First-principles data

With DFT (PBEsol), we obtain for the band of the Si-O stretch of O bonded to Mo and Si (one mode per cell) at the reacting site after the step O-MoOCl3* + H2O → O-MoOCl2(OH)* + HCl (earlier: MoOCl4 binds at O-H and loses Cl as HCl) on low-cristobalite SiO2(101) (single-silanol coverage: 4.9 nm⁻²) (1.6 nm² cell) (remark: not checked against measurements; the product may have lower forms) an IR band intensity per simulation cell (electric field along the surface normal) of 240 km/mol.